Computed values

HSE06 on r2SCAN geometries run on glassy InGaZnO4, Ga atom (with a share of the trapped electrons; neighbours O at 1.92, 1.97 and 1.98 Å; nearest metal Ga at 2.60 Å; 2.16 Å from the defect) at an O vacancy holding one H (charge -1; as H on metal; the missing O was bonded to 1 In, 1 Ga and 1 Zn; nearest metals Zn at 2.0 Å, In at 2.1 Å, Ga at 2.2 Å, Ga at 2.6 Å and Ga at 2.9 Å) (remark: such values missed their lab check; a learned potential made the glass; it may ionize in a larger cell; metals trap two of the electrons, and in HSE06 such forms are almost never as stable as charge +1) finished: NQCC C_Q for Ga-71 = -27.6 MHz, quadrupolar asymmetry parameter ηQ = 0.67